Ti–Os pair (neutral atoms, isolated), lowest-energy electronic solution found by scalar-relativistic r²SCAN → energy of the next electron configuration found above the lowest at 0.7 Å separation 0.56 eV
elementary step CCC* → C2* + C* on Mo$_5$Si$_3$(110) with Si termination by harmonic transition-state theory on r²SCAN+rVV10//rev-vdW-DF2 (remark: the same calculation in rev-vdW-DF2 missed its lab check on barriers; the saddle has no imaginary mode on a rigid slab) → log10(k$_f$/s⁻¹) at 200 °C -8.0, log10(k$_f$/s⁻¹) at 300 °C -4.3, log10(k$_f$/s⁻¹) at 400 °C -1.8, lg(k$_{rev}$/s⁻¹) at 300 °C, site-normalised, unit coverages 6.9
HfO$_2$ (hafnium oxide) (Pca2$_1$), N at an interstitial site, minimum-energy geometry along the jump path by HSE06 hybrid DFT (remark: depends on the cell's size; a rival form or path lies close; not checked against measurements) → Ω$_{rel}$ for q = -3 with E$_F$ at the valence-band maximum 11.2 Å3, relaxation volume in charge state -3 with the Fermi level at the conduction band minimum 7.0 Å3
rhombohedral molybdenum disulfide, Al-on-Mo substitution by HSE06 hybrid DFT (remark: the carriers may be the host's own; not checked against measurements) → E(0/-1) - E$_{VBM}$ 0.25 eV, E$_{CBM}$ - E(0/-1) 1.09 eV, E(-1/-2) - E$_{VBM}$ 0.72 eV, E$_{CBM}$ - E(-1/-2) 0.61 eV
amorphous In-Ga-Zn-O (In:Ga:Zn = 2:1:2), In atom (bonded to 6 O at 2.08 to 2.31 Å), pristine, quenched model 3 by HSE06 on r²SCAN geometries (remark: such values missed their lab check, which had only other elements; a learned potential made the glass) → ¹¹⁵In quadrupolar coupling constant C_Q 127 MHz
monoclinic gallium oxide, Ge-on-Ga substitution, Ga(tet) site, defect charge +1, N$_{def}$ = 1e20 cm⁻³, free-carrier scattering not included, axis lengths b < c < a by HSE06 (partly with r²SCAN force constants) + T-matrix and Boltzmann transport (remark: the same calculation in r2SCAN missed its lab check on dopants that give free carriers; the defect's scattering is probably a little low) → κ$_L$ along a at room temperature 12.0 W/m·K, lattice thermal conductivity along the b axis at room temperature 19.2 W/m·K, lattice thermal conductivity κ$_L$ along c* at room temperature 16.1 W/m·K
InGaZnO$_4$ in the amorphous phase, Ga atom (bonded to 4 O; 3.34 Å from the defect) at interstitial H (charge -1; as H on metal; nearest metals In at 1.9 Å, In at 2.0 Å, Ga at 3.2 Å, Ga at 3.3 Å and Ga at 3.4 Å) by HSE06 on r²SCAN geometries (remark: such values missed their lab check; a learned potential made the glass; usually not the lowest form at this charge; includes a lasting rearrangement of the glass) → ⁷¹Ga C_Q 21.2 MHz
diffusion of the Al self-interstitial along the metastable form of the coincidence interface of NiAl(110) with N-terminated wurtzite AlN(000-1), coincidence-site match of 8:11 surface cells, θ = 12.4°, AlN strain 3.7%, -2.7% by DFT (PBEsol) (remark: the same calculation in r2SCAN missed its lab check; an idealized interface; the defect's lowest form includes an antisite, and might come apart; a path might leave an antisite behind; may depend on the cell's width; the clean interface may be only metastable) → E$_m$ along [001] 2.97 eV, lowest-direction migration energy relative to bulk 1.19 eV, migration barrier in the easiest direction minus the bulk's, plus the segregation energy -4.42 eV